Calculated properties

1. adsorbed (CH3)2NNH2 on N/Ti-terminated TiN(100): rev-vdW-DF2 shortest N–Ti bond length between adsorbate and surface 2.47 Å, d_C–N of the adsorbed species 1.47 Å, d(N–N) in the adsorbate 1.46 Å